According to ωB97M-V/SMD//B3LYP-D4, the wet-etch step in which aqueous F⁻ together with NH4⁺ breaks the Si-O bond of SiF3-OSiH3 (cluster model for SiO2) (associative reaction path, 1 M etchant as a preformed complex, 3 added explicit waters) (remark: this method missed its lab check) has an Eel(TS4, Si–O cleavage) − Eel(separated reactants) of -73.6 kJ mol⁻¹ and an electronic energy of the product complex relative to the isolated reactants of -87.1 kJ mol⁻¹.
According to ωB97M-V/SMD//B3LYP-D4, Si–N bond cleavage in the silicon nitride cluster model Si(NH2)2(OH)-NHSiH3 by HF with H3PO4 in aqueous solution (associative reaction path, 1 M etchant as a preformed complex, 3 added explicit waters) (remark: this method missed its lab check) has an Eel(TS4, Si–N cleavage) − Eel(separated reactants) of -166.3 kJ mol⁻¹ and an electronic energy of the product complex relative to the isolated reactants of -204.9 kJ mol⁻¹.
According to ωB97M-V/SMD//B3LYP-D4, aqueous-phase Si–N bond breaking by H2SO4 in silicon nitride modeled by the SiF3-N(SiH3)2 cluster (associative reaction path, 1 M etchant as a preformed complex, 3 added explicit waters) (remark: this method missed its lab check) has an electronic energy of the fourth transition state relative to the separated reactants (Si-O forms and H transfer) of -34.5 kJ/mol, an electronic energy of INT4 (adduct) relative to the separated reactants of -57.3 kJ mol⁻¹, an electronic energy of the fifth transition state (Si–N bond breaking) relative to the isolated reactants of -37.1 kJ mol⁻¹ and an electronic energy of the product complex relative to the isolated reactants of -74.4 kJ mol⁻¹.
According to ωB97M-V/SMD//B3LYP-D4, the aqueous oxidation of the Si-P bond of SiH2(OH)-PH2 (a cluster model of phosphorus-doped silicon) by peracetic acid (stepwise oxidation mechanism, 3 additional explicit waters, etchant concentration 1 mol/L) (remark: this method missed its lab check) has an electronic energy of the fourth transition state relative to the separated reactants (Si-O forms) of -340.5 kJ/mol, an electronic energy of the fourth intermediate relative to the separated reactants (adduct after the oxidant has split) of -370.7 kJ/mol, an electronic energy of the fifth transition state relative to the separated reactants (Si-P breaks and 2 H transfers) of -365.5 kJ/mol and an electronic energy of the product complex relative to the isolated reactants of -457.9 kJ mol⁻¹.
At the ωB97M-V/SMD//B3LYP-D4 level, Si-Si cleavage by HF2⁻(aq) in SiGe modeled as the SiH2(OH)-Si(SiH3)2GeH3 cluster (3 additional explicit water molecules, 1 M etchant, associative mechanism) (remark: this method missed its lab check) shows an electronic energy of TS4 (H transfer) relative to the separated reactants of -17.3 kJ mol⁻¹ and an electronic energy of the product complex relative to the isolated reactants of -164.0 kJ mol⁻¹.